[DFT (PBE)] CsTlI2 (space group P-3m1): volume = 52.5 Å³ per atom
[optB88-vdW] InGaS₂ (indium gallium sulfide) (space group P6̄m2), (0001)-plane biaxial strain: +4.5%: volume = 26.2 Å³ per atom